Crystal; Case; Theory; Remark; Result
the reaction SiN(CH3)2* + H* → HN(CH3)2* + Si* on Si-terminated tetragonal MoSi2(112); -; harmonic transition-state theory on r2SCAN+rVV10//rev-vdW-DF2; "the same calculation in rev-vdW-DF2 missed its lab check on barriers; the saddle is only one stage's, and another may be higher; DFT didn't follow the whole path"; "log10 of the site-normalized forward rate constant in s⁻¹ at unit coverages, 200 °C 2.3; log10 of the site-normalized forward rate constant in s⁻¹ at unit coverages, 300 °C 4.2; log10 of the site-normalized forward rate constant in s⁻¹ at unit coverages, 400 °C 5.6; log10 of the backward rate constant in site⁻¹ s⁻¹ at 300 °C and unit coverages 3.4"
the reaction H2O* → OH* + H* on Si-terminated CoSi2(111); -; harmonic transition-state theory on RPBE//rev-vdW-DF2; -; "log10 of the forward rate coefficient in s⁻¹ at 200 °C 8.9; log10 of the forward rate coefficient in s⁻¹ at 300 °C 9.5; log10 of the forward rate coefficient in s⁻¹ at 400 °C 9.9; log10 of the backward rate constant in site⁻¹ s⁻¹ at 300 °C and unit coverages 3.3; base-10 logarithm of the reactive sticking coefficient at 300 °C -5.8"
H-transfer step from adsorbed CH3CH to the Ru(0001) surface, CH3CH* → CH3C* + H*; -; harmonic transition-state theory on optB88-vdW//rev-vdW-DF2; the same calculation in rev-vdW-DF2 missed its lab check on barriers; "log10 of the forward rate coefficient in s⁻¹ at 200 °C 13.0; log10 of the forward rate coefficient in s⁻¹ at 300 °C 13.1; log10 of the forward rate coefficient in s⁻¹ at 400 °C 13.1; log10 of the backward rate constant in site⁻¹ s⁻¹ at 300 °C and unit coverages 5.9"
CH3CH2CH2(a) → CH3CH2CH(a) + H(a) on the Al-terminated (001) face of θ-CuAl2; -; harmonic transition-state theory on RPBE//rev-vdW-DF2; -; "log10 of the forward rate coefficient in s⁻¹ at 200 °C -3.4; log10 of the forward rate coefficient in s⁻¹ at 300 °C -0.5; log10 of the forward rate coefficient in s⁻¹ at 400 °C 1.5; log10 of the backward rate constant in site⁻¹ s⁻¹ at 300 °C and unit coverages 0.6"
the reaction NH2N* → NHN* + H* on Mo/N-terminated β-Mo2N(001); -; harmonic transition-state theory on optB88-vdW//rev-vdW-DF2; the same calculation in rev-vdW-DF2 missed its lab check on barriers; "log10 of the forward rate coefficient in s⁻¹ at 200 °C 6.3; log10 of the forward rate coefficient in s⁻¹ at 300 °C 7.5; log10 of the forward rate coefficient in s⁻¹ at 400 °C 8.3; log10 of the backward rate constant in site⁻¹ s⁻¹ at 300 °C and unit coverages 0.0"
the reaction MoI* → Mo* + I* on Mo(110) precovered with 14.3 Si per nm²; 1.12 nm² cell; harmonic transition-state theory on rev-vdW-DF2; "this method missed its lab check on clean surfaces' barriers; the surface itself rearranges; an adsorbed state may be short-lived; the layer rearranges into a higher form than its reference, and a lower one may exist"; "log10 of the forward rate coefficient in s⁻¹ at 200 °C 9.5; log10 of the forward rate coefficient in s⁻¹ at 300 °C 10.2; log10 of the forward rate coefficient in s⁻¹ at 400 °C 10.7"
the reaction W(CH3)6* + H* → W(CH3)5* + CH4* on Si-terminated tetragonal WSi2(112); -; harmonic transition-state theory on RPBE//rev-vdW-DF2; -; "log10 of the site-normalized forward rate constant in s⁻¹ at unit coverages, 200 °C -1.7; log10 of the site-normalized forward rate constant in s⁻¹ at unit coverages, 300 °C 0.7; log10 of the site-normalized forward rate constant in s⁻¹ at unit coverages, 400 °C 2.3; log10 of the backward rate constant in site⁻¹ s⁻¹ at 300 °C and unit coverages -4.6"
the reaction AlF* + H* → Al* + HF* on W(110); -; harmonic transition-state theory on r2SCAN+rVV10//rev-vdW-DF2; the same calculation in rev-vdW-DF2 missed its lab check on barriers; "log10 of the site-normalized forward rate constant in s⁻¹ at unit coverages, 200 °C -16.3; log10 of the site-normalized forward rate constant in s⁻¹ at unit coverages, 300 °C -11.0; log10 of the site-normalized forward rate constant in s⁻¹ at unit coverages, 400 °C -7.3; log10 of the backward rate constant in site⁻¹ s⁻¹ at 300 °C and unit coverages 11.3"
reaction Co(tmeda)Cl2* + Al(N(CH3)2)2* → Co(tmeda)Cl* + Al(N(CH3)2)2Cl* on Al/Co-terminated CoAl(110); tmeda: tetramethylethylenediamine; harmonic transition-state theory on rev-vdW-DF2; "this method missed its lab check on barriers; close to its periodic image, so may depend on the cell's size; only an estimate, as no saddle converged"; "log10 of the site-normalized forward rate constant in s⁻¹ at unit coverages, 200 °C 5.3; log10 of the site-normalized forward rate constant in s⁻¹ at unit coverages, 300 °C 6.4; log10 of the site-normalized forward rate constant in s⁻¹ at unit coverages, 400 °C 7.2; log10 of the backward rate constant in site⁻¹ s⁻¹ at 300 °C and unit coverages -0.9"
Cl atom transfer from adsorbed Al(CH3O)Cl to the Al-terminated Al3Ta(110) surface, leaving Al(CH3O)*; -; harmonic transition-state theory on RPBE//rev-vdW-DF2; -; "log10 of the forward rate coefficient in s⁻¹ at 200 °C 3.9; log10 of the forward rate coefficient in s⁻¹ at 300 °C 5.4; log10 of the forward rate coefficient in s⁻¹ at 400 °C 6.5; log10 of the backward rate constant in site⁻¹ s⁻¹ at 300 °C and unit coverages 12.9"
splitting of Rh(C2H5)(PF3)2* into co-products Rh(PF3)2* and C2H5* on the (111) face of rhodium; -; harmonic transition-state theory on optB88-vdW//rev-vdW-DF2; the same calculation in rev-vdW-DF2 missed its lab check on barriers; "log10 of the forward rate coefficient in s⁻¹ at 200 °C 8.1; log10 of the forward rate coefficient in s⁻¹ at 300 °C 8.9; log10 of the forward rate coefficient in s⁻¹ at 400 °C 9.5; log10 of the backward rate constant in site⁻¹ s⁻¹ at 300 °C and unit coverages 8.9"
O atom transfer from adsorbed CH3CCHC(CH3)O to the Al-terminated RuAl(100) surface, leaving CH3CCHCCH3*; -; harmonic transition-state theory on r2SCAN+rVV10//rev-vdW-DF2; the same calculation in rev-vdW-DF2 missed its lab check on barriers; "log10 of the forward rate coefficient in s⁻¹ at 200 °C 7.6; log10 of the forward rate coefficient in s⁻¹ at 300 °C 8.6; log10 of the forward rate coefficient in s⁻¹ at 400 °C 9.3; log10 of the backward rate constant in site⁻¹ s⁻¹ at 300 °C and unit coverages 4.7"
reaction Al(EtCp)I* → AlI* + (EtCp)* on Al/Ni-terminated NiAl(110); -; harmonic transition-state theory on RPBE//rev-vdW-DF2; -; "log10 of the forward rate coefficient in s⁻¹ at 200 °C 4.9; log10 of the forward rate coefficient in s⁻¹ at 300 °C 6.2; log10 of the forward rate coefficient in s⁻¹ at 400 °C 7.1; log10 of the backward rate constant in site⁻¹ s⁻¹ at 300 °C and unit coverages 10.3"
H-transfer step from adsorbed CH2CO to the Ni(111) surface, CH2CO* → CHCO* + H*; -; harmonic transition-state theory on optB88-vdW//rev-vdW-DF2; the same calculation in rev-vdW-DF2 missed its lab check on barriers; "log10 of the forward rate coefficient in s⁻¹ at 200 °C 8.8; log10 of the forward rate coefficient in s⁻¹ at 300 °C 9.6; log10 of the forward rate coefficient in s⁻¹ at 400 °C 10.2; log10 of the backward rate constant in site⁻¹ s⁻¹ at 300 °C and unit coverages 5.8; base-10 logarithm of the reactive sticking coefficient at 300 °C 0.0"
Al(CH2CHCH2)(C2H5)(ads) → Al(C2H5)(ads) + CH2CHCH2(ads) on mixed-terminated (Al/Ir) IrAl(110); -; harmonic transition-state theory on RPBE//rev-vdW-DF2; -; "log10 of the forward rate coefficient in s⁻¹ at 200 °C 10.2; log10 of the forward rate coefficient in s⁻¹ at 300 °C 10.7; log10 of the forward rate coefficient in s⁻¹ at 400 °C 11.1; log10 of the backward rate constant in site⁻¹ s⁻¹ at 300 °C and unit coverages 4.4"
SiF3I* → SiF3* + I* on Ni/Si-terminated NiSi(111); -; harmonic transition-state theory on rev-vdW-DF2; this method missed its lab check on barriers; "log10 of the forward rate coefficient in s⁻¹ at 200 °C 8.9; log10 of the forward rate coefficient in s⁻¹ at 300 °C 9.5; log10 of the forward rate coefficient in s⁻¹ at 400 °C 9.9; log10 of the backward rate constant in site⁻¹ s⁻¹ at 300 °C and unit coverages -3.8; base-10 logarithm of the reactive sticking coefficient at 300 °C -3.6"